Task: estimate the DFT-r2SCAN result for a (11-20)-oriented CaCuAs surface [P-6m2, #187] (thickness t = 8.1 Å).
Answer: ionization energy 3.58 eV

Q: What does HISS give for a (100)-oriented YSc4AlN6 surface [C2/m, #12] (thickness t = 14.2 Å)?
A: The ionization energy is 3.83 eV.

Task: estimate the DFT-HSE06 result for the (11-20) surface of HgZn2S2Se [P3m1] (6.0 Å film).
Answer: ionization energy 6.36 eV

Task: estimate the HISS result for a (11-20)-oriented RbGdO2 surface [R-3m, #166] (thickness t = 3.5 Å).
Answer: ionization energy 4.75 eV

Q: What does r2SCAN+D3(BJ) give for a 2D sheet of GaAlSeS [P-3m1, #164] (2-layer)?
A: The ionization energy is 6.43 eV.

Task: estimate the DFT-PBEsol result for a (100)-oriented Mg3ZnO4 surface [Imm2, #44] (thickness t = 5.2 Å).
Answer: ionization energy 5.19 eV

Task: estimate the PBEsol+D3(BJ) result for a (11-20)-oriented CsKCd2P2 surface [P-3m1, #164] (thickness t = 4.4 Å).
Answer: ionization energy 2.23 eV

Q: What does EV93 give for a (110)-oriented CsInBr3 surface [Fm-3m, #225] (thickness t = 16.1 Å)?
A: The ionization energy is 5.11 eV.

Q: What does DFT-r2SCAN give for a 2D sheet of W2SeTe3 [P2/m, #10] (4-layer)?
A: The ionization energy is 4.59 eV.

Task: estimate the HISS+SOC result for a (100)-oriented CaPtH4 surface [Immm, #71] (thickness t = 3.9 Å).
Answer: ionization energy 7.00 eV

Task: estimate the DFT-r2SCAN result for a (010)-oriented Mg2Zn3S4Se surface [Cm, #8] (thickness t = 5.9 Å).
Answer: ionization energy 6.24 eV

Q: What does DFT-PBEsol give for a (100)-oriented CaTl2I4 surface [C2/m, #12] (thickness t = 6.5 Å)?
A: The ionization energy is 5.81 eV.

Task: estimate the TASK result for a (010)-oriented Li2TeS3 surface [P2_1/c, #14] (thickness t = 5.7 Å).
Answer: ionization energy 5.06 eV

Task: estimate the DFT-r2SCAN result for a (100)-oriented In3B2PAs4 surface [Imm2, #44] (thickness t = 3.8 Å).
Answer: ionization energy 4.37 eV

Q: What does DFT-r2SCAN give for a (11-20)-oriented WMoSi2C4 surface [P3m1, #156] (thickness t = 4.6 Å)?
A: The ionization energy is 4.89 eV.

Q: What does DFT-PBEsol give for a (010)-oriented Cd4HgTe5 surface [Cm, #8] (thickness t = 6.9 Å)?
A: The ionization energy is 5.17 eV.